First-principles data

| Compound | Space group | Case | Method | Remark | Result |
|---|---|---|---|---|---|
| PdNi3Si2 | P-6m2 | - | GGA-PBEsol | - | computed energy gap 0.0 eV |
| TiV2W | No. 71 | -1% biaxial strain in the (100) plane | MACE-MPA-0 (machine-learned potential) | - | strain energy E_s 2.439 meV per atom; mean biaxial stress (tension positive) -2.639 GPa |
| Be2Zn5S7 | R3m | +3% biaxial strain in the (0001) plane, other dimensions held | PBEsol+D4 | - | reciprocal of the direction-averaged inverse hole effective mass 0.526 mₑ; strain energy E_s 18.33 meV per atom; mean biaxial stress (tension positive) 5.261 GPa |
| TiNi5 | No. 65 | - | GGA-PBEsol | - | B_0 220 GPa |
| Ga4B2As5Sb | No. 156 | - | r²SCAN | - | elastic stiffness coefficient c44 45.06 GPa; Poisson's ratio (Hill) 0.234; Vickers hardness predicted by an empirical model 7.660 GPa; polycrystalline longitudinal elastic wave velocity v_l 5.234 km/s; transverse wave speed c_T in a polycrystalline solid 3.083 km/s; Debye temperature from elastic wave velocities 370.7 K |
| ScCuO3 | No. 167 | - | OFR2 | - | density of states within about 0.2 eV of the Fermi energy 0.253 states/eV per atom |
| MgTi2TaO6 | No. 146 | -1.6% biaxial strain in the (0001) plane | r²SCAN | doubtful: the average over energy may be far from the value at the Fermi level itself, and can even change the other way | density of states within about 0.2 eV of the Fermi energy 0.428 states/eV per atom |
| HfV2C2 | No. 166 | - | GGA-PBEsol | - | mean atomic volume 11 Å3/atom |